| compound | space group | system | theory | remark | result |
|---|---|---|---|---|---|
| nitrogen incorporated in place of oxygen in the amorphous InGaZnO4 network | - | charge state 0, N–Zn bond length 1.90 Å, N–In bond lengths 2.14 and 2.15 Å | r2SCAN | a learned potential made the glass | net Bader charge of that nitrogen atom -1.17 e |
| surface reaction CH3C(CH2)O* + O* ⟶ CH3C(CH)O* + OH* on the Ru(0001) slab | - | - | rev-vdW-DF2 | not checked against measurements | reaction energy with each species adsorbed separately 0.38 eV |
| zinc oxide | P63mc | 1/6⟨2-203⟩ Frank–Shockley partial, partial with b = 1/6⟨2-203⟩ bounding a (0001) stacking fault, ξ ∥ ⟨11-20⟩, lowest-energy core of those found, dipole supercell with cores 13 Å apart | dielectric-dependent r2SCAN hybrid on r2SCAN geometries | the same calculation in HSE06 missed its lab check | E_HOMO − E_VBM(bulk) over both dislocation cores, with bulk E_g = 3.36 eV 1.05 eV; E_LUMO − E_VBM(bulk), lowest over both cores (bulk E_g = 3.36 eV) 3.07 eV |
| NiAs-type CuSn | - | (10-10) surface orientation, in-plane transport direction orthogonal to [-12-10], no grain boundaries, purely diffuse surface scattering | r2SCAN + a Boltzmann size-effect model | not checked against measurements; its bulk resistivity comes from a calculation that missed its lab check | resistivity at 295 K for a film thickness of 5 nm 16.3 μΩ cm; resistivity at 295 K for a film thickness of 10 nm 12.1 μΩ cm; resistivity at 295 K for a film thickness of 20 nm 9.56 μΩ cm |
| SiH3 overlayer on tetragonal MoSi2(110) (mixed Mo/Si termination) | - | cell cross-section 1.25 nm^2 | rev-vdW-DF2 | not checked against measurements | ΔE_f per adsorbate at 6.4 nm^-2 vs. SiH4(g) and H2(g), mean -0.92 eV; ΔE_f per adsorbate at 7.2 nm^-2 vs. SiH4(g) and H2(g), mean -0.77 eV; ΔE_f per adsorbate at 8.0 nm^-2 vs. SiH4(g) and H2(g), mean -0.65 eV |
| polar orthorhombic (Pca21) HfO2 with Al on 12.5% of the cation sites, Si on 6.25% of the cation sites and compensating vacancies on 3.12% of the O sites | - | stress-free, one quasi-random Hf26Al4Si2O62 cell, single domain, axis 1 the long one and 3 along the polarization as counted from fluorite | r2SCAN | not checked against measurements | piezoelectric coefficient e33 -1.53 C/m2; piezoelectric coefficient e31 -1.45 C/m2; piezoelectric coefficient e32 -1.40 C/m2; piezoelectric coefficient e15 -0.40 C/m2; piezoelectric coefficient e24 0.83 C/m2 |
| the gas-phase ion-pair formation e⁻ + MoCl3(NEtMe) → MoCl2(NEtMe)⁺ (rearranged) + Cl⁻ + e⁻ | - | - | B2GP-PLYP-D3(BJ)//ωB97X-D3(BJ) | not checked against measurements; spin-contaminated | thermochemical onset at 0 K 7.61 eV |
| formation of [Ce(C2O4)2(H2O)4]⁻ from [Ce(C2O4)(H2O)6]⁺ and C2O4²⁻ in aqueous solution with release of 2 H2O | - | ligand, in any protonation state: oxalate | ωB97M-V/SMD//B3LYP-D4 with no outer waters | this method missed its lab check; the method's mean absolute error on like measurements is 8.1 log units | log10 of the complex formation constant at 25 °C 10.4; standard reaction free energy ΔG° at 25 °C -59.4 kJ/mol |
| otherwise clean Si(001)-2×1, strained by −3.0% in its plane | - | reaction PH2* → PH* + H* (decomposition of an adsorbed fragment; the group's H moves to a surface Si atom that is two bonds from its site, and its P atom bonds to a surface Si atom that is two bonds from its site) at the two atoms of one dimer (Si-PH2 and Si-H), 2.22 nm² cell | HSE06-D3(BJ)//r2SCAN+rVV10 | r2SCAN+rVV10 missed its lab check on barriers; a bare dimer is flat rather than buckled in some state | activation barrier 1.02 eV; activation energy of the reverse reaction 1.31 eV |
| clean Co(0001) single-crystal surface | - | ordered monolayer of the amine C4H11N (R-NH2 → RNH2*, R = butyl), packing density 3.81 molecules/nm², 1 per supercell | optB88-vdW on rev-vdW-DF2 geometries | not checked against measurements; noisy by about 0.05 eV | surface work function prior to functionalisation 5.23 eV |
| bare Cu(111) | - | reaction Hf(NMe2)4 → C8H23HfN4* + H* (by C-H scission; Hf(NMe2)4 = tetrakis(dimethylamido)hafnium) at a full inhibitor layer of methanethiol (bound by MeSH → CH3S* + ½ H2; 6.1 per nm²), 1.48 nm² cell | r2SCAN+rVV10 | an unconfirmed saddle; the inhibitors move aside, over an unknown barrier | C–H distance of the forming or breaking bond in the activated complex 1.61 Å; H–Cu distance of the forming or breaking bond in the activated complex 1.90 Å; C–Cu distance of the forming or breaking bond in the activated complex 3.00 Å |
| gaseous NClBr2 | - | name: dibromochloroamine | ωB97M-V//ωB97X-D3(BJ) | - | vertical IP 9.87 eV |
| monoclinic HfO2 | P21/c | interstitial N, charge +2, spin 1/2, about C1 symmetry, nucleus: Hf with 7 O at 2.02 to 2.24 Å and 1 N at 2.59 Å, 2.59 Å from the atom with the most spin | HSE06 | the isotropic part lacks core polarization | ¹⁷⁷Hf Fermi contact hyperfine interaction 11.3 MHz; axial hyperfine constant b of hafnium-177 with A∥ = a + 2b 0.84 MHz |
| Zn–Cd pair (neutral atoms, isolated) | - | lowest unrestricted SCF solution located | scalar-relativistic CCSD(T) | unlike r2SCAN's | net number of unpaired spins at a separation of 1.4 Å 0.00 |
| bare, unpassivated (10-10) AlN | - | N atom (in C2H6N; bonded to 2 C, and to Al of the surface) of the adsorbed product of the step Hf(NMe2)4 → Hf(NMe2)3* + NMe2*, adsorbed at an areal density of 1.08/nm² | r2SCAN ΔSCF on r2SCAN+rVV10 geometries | its lab check passed, but had no case like this; the product may have lower forms | N 1s BE (vs. E_vac of the adsorbate-free surface, one-point calibration to experiment) 402.75 eV; XPS chemical shift of N 1s from the substrate component 1.64 eV; N 1s BE shift from the substrate line (initial-state part only) 1.21 eV; ΔBE_final(N 1s) vs. substrate peak 0.43 eV |
| otherwise hydrogen-covered silicon (110) surface | - | reaction SiH2Cl2(g) → SiH2Cl* + Cl* (dissociative adsorption) at two bonded surface atoms (bare Ge and bare Ge), periodic surface cell, 1.25 nm² | r2SCAN+rVV10 | - | d(Si-Ge) of the new bond, product 2.39 Å; d(Cl-Ge) of the new bond, product 2.21 Å |
| gas-phase bond fission of SeOF yielding SeO + F | - | - | B2GP-PLYP-D3(BJ)//ωB97X-D3(BJ) | not checked against measurements | dissociation energy at 0 K 3.29 eV |
| NbCl4(CO)⁺ + Cl + 2e⁻ channel in electron ionization of gaseous NbCl5(CO) | - | - | ωB97M-V//ωB97X-D3(BJ) | not checked against measurements | thermochemical onset at 0 K 10.62 eV |
| YF3(010) | - | reaction Y* + F* + C2H6(g) → Y(C2H5)* + HF(g) at a top Y atom (originally bonded to 8 F), 1.66 nm^2 surface supercell | r2SCAN+rVV10 | not checked against measurements | reaction energy of ligand uptake 2.90 eV |
| reactant-complex minimum on the gas-phase potential energy surface for the oxidative addition RuCl2(CO)2 + HCl → RuHCl3(CO)2 | - | total electron spin 0 | PBE0-D3(BJ)//ωB97X-D3(BJ) | not checked against measurements | enthalpy at 298 K with respect to the infinitely separated reactants -61.0 kJ/mol |
| unsupported (110) nanosheet of 6 cation layers taken from the Pbcn polymorph of TiO2 (isostructural with α-PbO2) | - | bare slab, Miller indices for a 4.5 × 5.5 × 4.9 Å cell | r2SCAN+rVV10 | not checked against measurements | surface stress f_xx (x along the 4.88 Å cell edge, tensile > 0) -4.78 N/m; surface stress ⊥ 4.88 Å cell edge (+ tensile, − compressive) -2.26 N/m; magnitude of the surface stress f_xy (x along the 4.88 Å cell edge) 0.00 N/m |
| carbon | Fd-3m | point defect Ti_C | DD-RSH-CAM | - | r_min(Ti–C), charge state q = +1 1.80 Å; Ti dopant offset from the lattice site at q = +1 0.47 Å; r_min(Ti–C), charge state q = 0 1.78 Å; Ti dopant offset from the lattice site at q = 0 0.50 Å; r_min(Ti–C), charge state q = -1 1.82 Å; Ti dopant offset from the lattice site at q = -1 0.06 Å |
| Mg and Hf co-doped wurtzite AlN (8.33% and 8.33% of cation sites, respectively) | - | (0001) film, -1% biaxial strain, one Al40Mg4Hf4N48 SQS, single-domain | PBEsol | not checked against measurements | piezoelectric coefficient e33 1.76 C/m2; piezoelectric coefficient e31 -0.74 C/m2; piezoelectric coefficient e15 -0.40 C/m2; e31,f -1.41 C/m2 |
| rock-salt MgO with 2 Be for Mg in 16 formula units | - | one quasi-random cell, (111) film at +1% biaxial strain, space group P1 | LDA | not checked against measurements | calculated band gap 4.67 eV |
| a 2-atom Fe cluster on monolayer WSe2 | - | lowest form found, unreacted with the surface | PBEsol | the same calculation in r2SCAN+rVV10 missed its lab check; rests on an intact structure that is metastable against reacting with the surface; the flat form isn't level | energy gain per atom on clustering of isolated adatoms (positive if clustering is favourable) 0.26 eV; energy cost of splitting off one atom as an isolated adatom 0.52 eV; formation energy per atom with respect to bulk metal 3.27 eV; average energy per atom needed to remove all atoms of the cluster from the surface to vacuum as free atoms 2.39 eV |
| amorphous phase of In-Ga-Zn-O with 2:1:2 cation stoichiometry | - | In atom (bonded to 6 O; 3.59 Å from the defect) at an O vacancy holding two H (charge 0; as two H on metals; the missing O was bonded to 3 In and 1 Ga; nearest metals Ga at 1.9 Å, In at 2.3 Å, In at 2.6 Å, In at 2.6 Å and Ga at 3.3 Å) | r2SCAN | such values missed their lab check, which had only other elements; a learned potential made the glass; the sign means little, as η is near 1 | C_Q (e²qQ/h) of ¹¹⁵In 118 MHz; electric-field-gradient (EFG) asymmetry η 1 |
| a-Si3N4 surface bearing 4.3 NH2 groups and 4.3 NH groups per nm² | - | reaction N-H* + Ru(tmm)(CO)3 → N-Ru(CO)3(tmm·H)* (Ru(tmm)(CO)3 = tricarbonyl(trimethylenemethane)ruthenium), in-plane cell area 1.16 nm², pressure of the gas 10 Pa | transition-state theory on optB88-vdW//r2SCAN+rVV10 | r2SCAN+rVV10 missed its lab check on sticking probabilities; its edge-sharing tetrahedra may be unusually reactive; one patch of a glass that a learned potential made; the adsorbed and transition states count from slightly different forms of the surface; the reference surface relaxed to a lower form; the saddle may be that of another motion; the slab has a lower form; with estimated vibrations | activation energy of the reaction from the adsorbed state, from the local Arrhenius slope at 250 °C 0.88 eV; log10 of the first-order rate constant for reaction of the adsorbed species, in s⁻¹, at 250 °C 4.2; log10(forward TOF / s⁻¹) at 250 °C, without the back reaction -2.3 |
| gaseous TiMeCl2 | - | name: dichloro(methyl)titanium | ωB97X-D3(BJ) | - | net atomic charge of titanium in the Hirshfeld scheme 0.52 e; Hirshfeld fragment charge of the CH3 ligand -0.12 e; Hirshfeld net atomic charge on each chlorine -0.20 e; Hirshfeld spin population on the Ti atom 1.00; Hirshfeld-partitioned spin population of the methyl fragment -0.01; Hirshfeld spin on each Cl 0.01 |
| single Mn atom on freestanding pristine monolayer GaSe | - | - | RPBE on r2SCAN+rVV10 geometries | the same calculation in r2SCAN+rVV10 missed its lab check | adsorption energy at the most stable site, relative to the isolated atom (positive = bound) 1.34 eV; saddle-point energy for permeation relative to the free atom -0.01 eV |
| WSi2 film grown by thermal ALD from successive WCl6, SiHCl3 and H2 exposures, in that order, on Si-terminated tetragonal-phase WSi2(112) | - | doses: 10 Pa for 2 s then 100 Pa for 10 s then 100 Pa for 10 s, with 5 s purges | a mean-field microkinetic model on r2SCAN+rVV10//rev-vdW-DF2 (worse than guessing on published processes) | this model missed its lab check; some by-products' volatility is assumed; saturation is unsure, as dense layers rebuild the surface; no growth of WSi2; that may be false, as this functional puts deposition too far uphill | net Si atom uptake per ALD cycle at 300 °C 0.00 atoms/nm²; net W atom uptake per ALD cycle at 300 °C 0.00 atoms/nm²; net Si atom uptake per ALD cycle at 400 °C -0.10 atoms/nm²; net W atom uptake per ALD cycle at 400 °C -0.050 atoms/nm² |
| a-Al2O3 (7.2 OH/nm²) | - | surface Al atom (bonded to 5 O, and to N of the adsorbate; 1.9 Å below the adsorbate-free surface's top heavy atom) beside intact adsorbed BuNH2, adsorbed at an areal density of 0.90/nm² | r2SCAN+rVV10 | one small patch, and a learned potential made the glass; the surface is metastable, as it has a lower form | length of the shortest aluminum–oxygen bond 1.83 Å; longest Al–O bond 2.13 Å; Al–N bond length to the adsorbate 2.06 Å |
| clean (110) facet of Mo | - | reaction [C4H9S]* + GaMe3 → Me* + [C4H9S]GaMe2 (GaMe3 = trimethylgallium) at a full inhibitor layer of butanethiol (bound by BuSH → C4H9S* + ½ H2; 5.9 per nm²), less one molecule per cell,, in-plane cell area 1.54 nm², pressure of the gas 10 Pa | transition-state theory on optB88-vdW//r2SCAN+rVV10 | not checked against measurements; from a constrained structure, not a true saddle; the top may be a constrained point on the way into the layer; with estimated vibrations | log10 of net reaction events per site per second at 150 °C, disregarding competing reactions -14.0; log10 of net reaction events per site per second at 250 °C, disregarding competing reactions -11.5; log10 of net reaction events per site per second at 350 °C, disregarding competing reactions -9.8 |